DFT results

Interstitial Ni in CuAu-ordered GaAlAs2 (P-4m2) (an ordered alloy) was studied in r²SCAN, where its nickel Bader net charge at a total defect charge of +1 equals 0.03 e and its nickel Bader net charge at a total defect charge of 0 equals -0.13 e.